DFT results

DD-PBE0 on HSE06 geometries run on monoclinic HfO2, Nb_Hf–C_O center, charge 0, spin 1/2, on the O site with 4 Hf at a mean 2.20 Å, about C1 symmetry, nucleus: O with 3 Hf at 2.04 to 2.15 Å, 2.9 Å from the atom with the most spin (remark: this charge is never the stable one) finished: ¹⁷O Fermi contact term = -8.05 MHz, axial component of the ¹⁷O hyperfine tensor, (A∥ − A_iso)/2 = -4.06 MHz, ¹⁷O nuclear quadrupole coupling e²Qq/h = -0.65 MHz, local spin population from Voronoi analysis = 0.027 electrons
HSE06 hybrid DFT run on α-Al2O3 (R-3c), Ga on Al's site next to a vacancy of O, charge +1, spin 1/2, about C1 symmetry, nucleus: O with 3 Al at 1.84 to 1.97 Å and 1 Ga at 1.90 Å, 1.9 Å from the atom with the most spin (remark: this charge is never the stable one) finished: ¹⁷O Fermi contact term = -19.3 MHz, axial component of the ¹⁷O hyperfine tensor, (A∥ − A_iso)/2 = -5.38 MHz, ¹⁷O nuclear quadrupole coupling e²Qq/h = 2.94 MHz, asymmetry parameter η = 0.85, local spin population from Voronoi analysis = 0.031 electrons, integrated s spin density inside the atomic PAW sphere = 0.002 electrons
HSE06 hybrid DFT run on monoclinic ZrO2 (P21/c), Ta_Zr–Si_Zr center, charge 0, spin 1/2, about C1 symmetry, nucleus: O with 1 Si at 1.69 Å and 2 Zr at 2.13 to 2.18 Å, 1.69 Å from the atom with the most spin (remark: this charge is never the stable one) finished: ¹⁷O Fermi contact term = -35.8 MHz, axial component of the ¹⁷O hyperfine tensor, (A∥ − A_iso)/2 = -8.54 MHz, ¹⁷O nuclear quadrupole coupling e²Qq/h = 2.42 MHz, asymmetry parameter η = 0.87, local spin population from Voronoi analysis = 0.051 electrons, integrated s spin density inside the atomic PAW sphere = 0.004 electrons